Computed values

pristine α-Al₂O₃(0001), surface Al atom (bonded to 6 O; 0.7 Å below the adsorbate-free surface's top heavy atom) beside the adsorbed product of the step Hf(NEtMe)4 → Hf(NEtMe)3* + NEtMe*, coverage 0.73 per nm²
functional: r2SCAN on r2SCAN+rVV10 geometries
remark: the product may have lower forms
Bader atomic charge q(Al) in the electronic ground state: 2.48 e
Bader charge on Al in the core-hole state, including the charge of the hole: 2.91 e

gaseous InMe(nPr), name: methyl(propyl)indium
functional: binary-encounter-Bethe (BEB) theory on Hartree-Fock orbitals with an ωB97M-V threshold
remark: not checked against measurements
total electron ionization cross section at 8 eV: 0.308 Å²
total electron ionization cross section at 10 eV: 0.863 Å²
total electron ionization cross section at 12 eV: 1.54 Å²
total electron ionization cross section at 15 eV: 3.04 Å²
total electron ionization cross section at 20 eV: 6.45 Å²
total electron ionization cross section at 30 eV: 11.1 Å²

gaseous c-C2H4O, name: ethylene oxide
functional: CCSD(T)//ωB97X-D3(BJ)
vertical ionization potential: 10.76 eV
adiabatic IE: 10.52 eV

Si (space group No. 227), in compression along [111], other stresses relaxed
functional: r²SCAN
lowest normal-mode frequency of a small supercell at 18% compression strain (center-of-mass translations omitted, negative for an unstable mode): 3.22 THz

non-crystalline In-Zn oxide of metal composition In:Zn = 1:3, Zn atom (bonded to 4 O; 3.57 Å from the defect) at an O vacancy holding one H (charge -1; as H on metal; the missing O was bonded to 1 In and 3 Zn; nearest metals Zn at 1.5 Å, Zn at 1.8 Å, In at 2.0 Å, Zn at 2.5 Å and Zn at 3.1 Å)
functional: r²SCAN
remark: such values missed their lab check; a learned potential made the glass; it may ionize in a larger cell; metals trap two of the electrons, and in HSE06 such forms are almost never as stable as charge +1
C_Q (e²qQ/h) of ⁶⁷Zn: 15.6 MHz
electric-field-gradient (EFG) asymmetry η: 0.53

1H-MoS₂ monolayer, free-standing, with two side-by-side S vacancies in the upper S plane and one Ru atom, where it lands from above, in a periodic sheet of 79 atoms
functional: HSE06+rVV10 on r2SCAN+rVV10 geometries
absolute HOMO level on the vacuum scale, atom side: -5.77 eV
E_LUMO vs. vacuum level on the side with the atom: -4.53 eV

the reaction Cu(dmap)2* → Cu(dmap)* + dmap* on Al-terminated θ-CuAl2(001) precovered with 3.8 CH3 per nm², 1.83 nm² cell, dmap: 1-dimethylamino-2-propoxide
functional: RPBE//rev-vdW-DF2
remark: the saddle has no imaginary mode on a rigid slab; the surface itself rearranges; the layer rearranges into a higher form than its reference, and a lower one may exist; the search may have missed a lower arrangement of the layer; it binds differently on the clean surface
transition-state energy relative to that on the clean surface, both referenced to the gas phase: 1.04 eV

clean W(110), reaction RuCp2 → Ru(C5H5)* + C5H5* (RuCp2 = bis(cyclopentadienyl)ruthenium), 1.13 nm² cell
functional: r2SCAN+rVV10
remark: crowded by its periodic images
Ru-C interatomic distance at the TS geometry (min. of 5 bonds broken in the reaction): 3.37 Å
longest of the 5 scissile Ru–C bond lengths in the TS geometry: 5.61 Å
lower bound on the magnitude of the imaginary vibrational frequency at the transition state: 44 cm^-1
ZPE contribution to the energy of the transition state measured from the separated reactants: -0.14 eV

InSe monolayer, free-standing, with one top-side Se point vacancy and one Mn atom, at its deepest site
functional: r2SCAN+rVV10
z coordinate relative to the sheet's mid-plane: 0.35 Å
Bader partial charge of manganese: 0.29 e
Hirshfeld magnetic moment of Mn: 3.33 μB
net spin moment: 3 μB
distance of closest approach between Mn and In atoms: 2.59 Å

hexafluorobutadiene adsorbed on hydroxylated monoclinic HfO2(-111), with 2.3 terminal OH, 2.3 bridging OH and 2.3 H2O per nm², coverage 0.76 per nm², intact
functional: HSE06-D3//r2SCAN+rVV10
remark: not checked against measurements; at best metastable, as a reacted form is lower in r2SCAN+rVV10
E_slab+ads − E_slab − E_ads,free: -0.60 eV

PtO⁺ formation from gas-phase PtO₂ (e⁻ + PtO₂ → PtO⁺ + O + 2e⁻)
functional: PBE0-D3(BJ)//ωB97X-D3(BJ)
remark: not checked against measurements
thermochemical onset at 0 K: 14.26 eV

one platinum atom substituting for silicon in the uppermost plane of the silicon-terminated (112) face of tetragonal MoSi₂
functional: BEEF-vdW on rescaled rev-vdW-DF2 geometries
remark: the same calculation in rev-vdW-DF2 missed its lab check on pure metals
substitutional energy of Pt at the Si site (μ_Pt and μ_Si from the pure solids): 0.34 eV
E_segr from a like site at 4.4 Å depth to this site (negative if exothermic): -1.92 eV

amorphous MoO₃ surface bearing 4.1 OH groups per square nanometer, a model of the native oxide on Mo metal, reaction hexyne → C6H10* (in which its C bonds to the surface's O; hexyne = 3-hexyne), 1.46 nm² cell
functional: optB88-vdW//r2SCAN+rVV10
remark: not checked against measurements; one patch of a glass that a learned potential made; the path was followed in a higher electronic state
energy change of reaction from isolated reactants to adsorbed products: -1.70 eV

non-crystalline Ga-Zn oxide of metal composition Ga:Zn = 1:5, Zn atom (bonded to 4 O; to 3 O without the defect; 2.40 Å from the defect) at interstitial H (charge -1; as a hydroxyl; nearest metals Zn at 2.4 Å, Zn at 2.4 Å, Zn at 2.6 Å, Zn at 2.6 Å and Zn at 3.3 Å)
functional: r²SCAN
remark: not checked against measurements; a learned potential made the glass; it may ionize in a larger cell; metals trap two of the electrons, and in HSE06 such forms are almost never as stable as charge +1; includes a lasting rearrangement of the glass; without the cell's charged background, about 0.2 eV higher per unit of positive charge; with the core hole its sign may differ
initial-state Zn 1s binding energy relative to the average for zinc in the defect-free film: -0.42 eV
initial-state ΔBE(Zn 1s) vs. the same atom without the defect: -0.96 eV

amorphous Si₃N₄ with 4.3×10¹⁴ cm⁻² NH₂ and 4.3×10¹⁴ cm⁻² NH, reaction Ru(C6H6)(chd) → Ru(C6H6)* + chd (Ru(C6H6)(chd) = (benzene)(1,3-cyclohexadiene)ruthenium) at a full inhibitor layer of acetic acid (bound by AcOH + NH2* → C2H3O2* + NH3; 4.3 per nm²), less one molecule per cell,, 1.16 nm² cell, gas at 10 Pa
functional: transition-state theory on r2SCAN+rVV10
remark: not checked against measurements; from a constrained structure, not a true saddle; its edge-sharing tetrahedra may be unusually reactive; one patch of a glass that a learned potential made; the constraint may raise the top; the slab has a lower form; with estimated vibrations
common logarithm of the net per-site reaction rate in s⁻¹ at 150 °C, competition from other reactions ignored: -32.6
common logarithm of the net per-site reaction rate in s⁻¹ at 250 °C, competition from other reactions ignored: -26.5
common logarithm of the net per-site reaction rate in s⁻¹ at 350 °C, competition from other reactions ignored: -22.4

Mn–Ni pair (neutral atoms, isolated), lowest electronic state found, classical scattering by the repulsive part of the potential, by centre-of-mass energy
functional: scalar-relativistic LDA
remark: not checked against measurements
transport cross-section σ_tr at E = 100 eV: 3.01 Å²
transport cross-section σ_tr at E = 300 eV: 1.90 Å²
transport cross-section σ_tr at E = 1000 eV: 1.03 Å²
transport cross-section σ_tr at E = 3000 eV: 0.549 Å²

non-crystalline In-Zn oxide of metal composition In:Zn = 1:2, O vacancy (charge +1; the missing O was bonded to 2 In and 2 Zn; nearest metals In at 1.7 Å, Zn at 2.2 Å, Zn at 2.5 Å, In at 2.6 Å and Zn at 2.9 Å)
functional: HSE06 on r2SCAN geometries
remark: not checked against measurements; a learned potential made the glass; it may ionize in a larger cell; this form is never the stable one in HSE06
root-mean-square width of the entire electron spin resonance spectrum arising from indium, gallium and hydrogen hyperfine interactions: 293.3 mT
residual In, Ga and H hyperfine-induced ESR width without the dominant nucleus (SD of the full spectrum about its centre): 7.9 mT
unpaired-spin participation ratio relative to the cell size (about 160 atoms): 0.045

bare InP(110), C atom (bonded to 3 H and C; one of 2 alike) of intact adsorbed acetylacetone (enol), coverage 0.68 per nm²
functional: PBEsol ΔSCF on r2SCAN+rVV10 geometries
remark: its lab check passed, but had no case like this
C 1s core ionization energy (relative to the vacuum level of the surface with no adsorbate, calibrated using one experimental peak): 290.36 eV

the reaction Al(CH3CH(CH2)CH3)2* + NiCl2* → Al(CH3CH(CH2)CH3)2Cl* + NiCl* on Al/Ni-terminated NiAl(110)
functional: optB88-vdW//rev-vdW-DF2
remark: the same calculation in rev-vdW-DF2 missed its lab check; the saddle has no imaginary mode on a rigid slab
energy barrier measured from the isolated adsorbed reactants: 0.40 eV

CH₃CH(CH₃)N/Ni(111)
functional: rev-vdW-DF2
remark: this method missed its lab check
E_form (ref. CH₄(g), NH₃(g), H₂(g)): 1.28 eV

gaseous Pd(allyl)H, name: (allyl)hydridopalladium
functional: ωB97M-V//ωB97X-D3(BJ)
Pd 4d contribution to the orbital from which the electron is removed in vertical ionisation: 32 %
H 1s contribution to the orbital from which the electron is removed in vertical ionisation: 31 %
C 2p contribution to the orbital from which the electron is removed in vertical ionisation: 28 %
Pd 5s contribution to the orbital from which the electron is removed in vertical ionisation: 4 %
r_rms of the orbital vacated on vertical ionisation: 1.8 Å

amorphous mixed oxide of indium, gallium and zinc in the atomic proportions 1:1:4, O atom (bonded to 1 Ga and 2 Zn; 3.77 Å from the defect) at interstitial H (charge +1; as a hydroxyl; nearest metals Ga at 2.5 Å, Zn at 2.5 Å, Zn at 2.6 Å, Zn at 2.7 Å and In at 2.8 Å)
functional: r²SCAN
remark: not checked against measurements; a learned potential made the glass; without the cell's charged background, about 0.2 eV higher per unit of positive charge; with the core hole its sign may differ
initial-state O 1s binding energy relative to the average for oxygen in the defect-free film: 0.11 eV
initial-state ΔBE(O 1s) vs. the same atom without the defect: -0.13 eV

GaN (space group No. 186), Ti substituting for Ga at a c-type threading screw dislocation (TSD), Burgers vector [0001], line along [0001], lowest core structure found, one defect per 10.4 Å of line
functional: r²SCAN
remark: this method missed its lab check in Si
dislocation binding energy of the defect with charge +1, positive if attractive: 0.95 eV

the reaction Mo(N(CH3)2)4(NH2)* → Mo(N(CH3)2)3(NH2)* + N(CH3)2* on Mo/N-terminated β-Mo2N(001)
functional: rev-vdW-DF2
remark: this method missed its lab check
transition-state energy relative to the adsorbed reactant: 0.16 eV

W on In's site with added H near the interface of amorphous Al2O3 on bixbyite In2O3(001), 0.9 Å into the bixbyite In2O3 from interface 1
functional: HSE
remark: one site in one model
spin-only total magnetic moment of the supercell, charge state 0: 2 μB
maximum Hirshfeld spin moment on a single atom (W), charge state 0: 1.56 μB

removal of one fluorine atom from an isolated GeF₂Cl₂ molecule to leave GeFCl₂
functional: PBE0-D3(BJ)//ωB97X-D3(BJ)
remark: not checked against measurements
0 K bond dissociation energy: 4.98 eV

V_O in TiN(001)/m-HfO₂(010)/TiN(001) with 3.7 additional O/nm², 4.3 Å from the electrode's outer plane at interface 2, in the monoclinic HfO2, at a site bonded to 4 Hf, 9.4×10¹³ per cm²
functional: HSE
remark: one site in one model
number of electrons transferred from the defect to the electrode (Bader): 1.06
closest Hf-Hf approach across the vacancy: 3.75 Å

Mo(110) with 3.6 F per nm² on its terrace, etch step *MoF + *F → MoF2(g) (the Mo is an adatom, and takes F from the terrace), 1.12 nm² cell
functional: RPBE//r2SCAN+rVV10
remark: not checked against measurements; a higher saddle may lie on the way
forward activation energy: 0.85 eV
energy barrier of the back reaction from the adsorbed products: 0.56 eV

NH₂-terminated α-cristobalite SiO₂(101) (4.9 NH₂/nm²), reaction BuSH → SBu* + H* (by S-H scission, opening one of the surface's Si-O bonds; BuSH = butanethiol), 1.63 nm² cell
functional: optB88-vdW//r2SCAN+rVV10
remark: not checked against measurements; the slab has a lower form; the surface is metastable, as it has a lower form
energy change of reaction from isolated reactants to adsorbed products: 1.10 eV

reaction Ir(EtCp)(chd)* → Ir(cyclo[C(CHCH3)CHCHCHCH])(chd)* + H* on Ir(111) precovered with 5.0 O per nm², 1.61 nm² cell, chd: 1,3-cyclohexadiene
functional: RPBE//rev-vdW-DF2
remark: an adsorbed state may be short-lived; the reactant is unbound in this method, so this means little
transition-state energy relative to the adsorbed reactant: 1.15 eV

ligand redistribution Ga(CH₃)₃(g) + TiCl₄(g) → Ga(CH₃)₂Cl(g) + Ti(CH₃)Cl₃(g)
functional: r2SCAN-D4//ωB97X-D3(BJ)
remark: not checked against measurements; a lower saddle may exist
enthalpy of the singlet transition state for step 2 of 2 relative to the separated reactants at 298 K: 12.5 kJ/mol

CF₂ on fluorinated wurtzite ZnO(101̄0) with 11.9 F/nm², coverage 0.75 per nm², intact
functional: r2SCAN+rVV10
remark: not checked against measurements; the surface is metastable, as it has a lower form; at best metastable, as a reacted form is lower in r2SCAN+rVV10; a bond of the surface opens
E_slab+ads − E_slab − E_ads,free: -2.00 eV